Calculated properties

We ran DFT-r2SCAN on ordered MgSiAs0.5P1.5 (space group No. 5) (absolute temperature 300 K) and found that its lattice thermal conductivity κ_L of an individual 100 nm crystallite along the a axis is 7.8 W m⁻¹ K⁻¹, its κ_L along b in a single 100 nm grain is 7.8 W m⁻¹ K⁻¹ and its grain-interior phonon thermal conductivity parallel to c at 100 nm grain size is 8.7 W m⁻¹ K⁻¹.
When BaSi(PO4)2 (space group C2/m) (at 600 K) is calculated with DFT-r2SCAN, the lattice thermal conductivity κ_L of an individual 100 nm crystallite along the a axis is 2.6 W m⁻¹ K⁻¹, the κ_L along b in a single 100 nm grain is 4.1 W m⁻¹ K⁻¹ and the grain-interior phonon thermal conductivity parallel to c at 100 nm grain size is 1.4 W m⁻¹ K⁻¹.
We ran DFT-r2SCAN on Ho3ScO6 (space group No. 148) (absolute temperature 300 K) and found that its lattice thermal conductivity κ_L of an individual 100 nm crystallite along the a axis is 5.9 W m⁻¹ K⁻¹, its κ_L along b in a single 100 nm grain is 5.9 W m⁻¹ K⁻¹ and its grain-interior phonon thermal conductivity parallel to c at 100 nm grain size is 5.1 W m⁻¹ K⁻¹.
When CrTiSbO6 (space group P42nm) (at 300 K) is calculated with r2SCAN+U, the lattice thermal conductivity κ_L of an individual 100 nm crystallite along the a axis is 11 W m⁻¹ K⁻¹, the κ_L along b in a single 100 nm grain is 11 W m⁻¹ K⁻¹ and the grain-interior phonon thermal conductivity parallel to c at 100 nm grain size is 11 W m⁻¹ K⁻¹.